First-principles data

Fr2RbAmCl6 [Fm-3m] by r²SCAN+rVV10 => absolute value of the spin moment μ_S at the Am site (SOC included) 5.52 μB, total m_s (with SOC) 5.83 μB per formula unit
cadmium chromate [C2/m] by r2SCAN meta-GGA => minimum chromium–oxygen bond distance d_min 1.61 Å, minimum cadmium–oxygen bond distance d_min 2.22 Å